First-principles data

The (110) surface plane of TlSn₂Br₅ (I4/mcm) was studied in r2SCAN+rVV10, where its surface energy γ equals 0.26 J m-2.